Q: What does DFT-PBEsol give for La substituting for Th in ThTc2Si2 (space group I4/mmm) (under +1.6% of biaxial strain in the (001) plane (on the ordered crystal's own axes), 1 in 5)?
A: The substitution energy is 0.47 eV.

Task: estimate the HSE03 result for the (10-10) surface of wurtzite MgO (space group P63mc) (11.4 Å film).
Answer: electron affinity 2.29 eV
Measurements on MgO (Fm-3m) find an electron affinity of 1.2 eV.

Task: estimate the DFT-PBEsol result for a (11-20)-oriented surface of Ga3As2Sb (space group P3m1, trigonal) (8.2 Å thick).
Answer: surface energy 0.58 J/m²

Task: estimate the DFT-PBEsol result for Sr2HfTiO6 (space group P4/mbm).
Answer: volume 12.6 Å³ per atom

Task: estimate the DFT-PBEsol result for a (110)-oriented surface of AgCuAl2 (space group Pmmm, orthorhombic) (10.2 Å thick).
Answer: surface energy 1.09 J/m²

Q: What does WC give for oxygen substituting for nitrogen (site 3 of 4) in Zr3NbN4 (space group I4/mmm, tetragonal) (O doping level: 12.5%)?
A: The density of states within about 0.4 eV of the Fermi level is 0.400 states/eV per atom.

Task: estimate the DFT (LDA) result for a (10-10)-oriented surface of NiAs-type CrSb (7.0 Å thick).
Answer: work function 4.96 eV

Task: estimate the WC result for a (110)-oriented surface of Sc4InN5 (space group I4/mmm, tetragonal) (4.5 Å thick).
Answer: electron affinity 2.43 eV

Task: estimate the EAM (force field) result for PtPb4 (space group Ccce, orthorhombic) (remark: doubtful: it relaxed to a cell whose proportions differ from the given one's by over 8%; without LO-TO splitting).
Answer: highest zone-center phonon 97 cm⁻¹

Q: What does DFT-PBEsol give for L12 Cu3Pd (space group Pm-3m, cubic)?
A: The density of states within about 0.4 eV of the Fermi level is 0.368 states/eV per atom and the energy of mixing from Pd and Cu in the Fm-3m structure is -98.10 meV/atom.

Task: estimate the r²SCAN+rVV10 result for a 2D sheet of HfPtS4.
Answer: ionization energy 6.36 eV

Task: estimate the HSE06@PBE result for a (110)-oriented surface of GeSiO4 (space group I4_1md, tetragonal) (8.6 Å thick).
Answer: electron affinity 4.97 eV